{"formula": "Ac1 H2 I3", "sg": "#12", "xc": "r2SCAN+rVV10", "occupied I 5p band center relative to the valence band maximum [eV]": -1.14}
{"formula": "Bi2 Fr3 In1", "sg": "#72", "xc": "r2SCAN+rVV10", "occupied Bi 6p band center relative to the valence band maximum [eV]": -1.05}
{"formula": "Br4 Cs2 I2 Np1", "sg": "#139", "xc": "r2SCAN+U", "occupied I 5p band center relative to the valence band maximum [eV]": -0.84, "Br 4p PDOS per atom integrated over occupied states": 5.4, "occupied Br 4p band center relative to the valence band maximum [eV]": -1.53}
{"formula": "RbPbHgBr5", "sg": "C2/c", "xc": "r2SCAN+rVV10", "occupied Hg 5d band center relative to the valence band maximum [eV]": -5.97, "Br 4p PDOS per atom integrated over occupied states": 5.5, "occupied Br 4p band center relative to the valence band maximum [eV]": -1.67}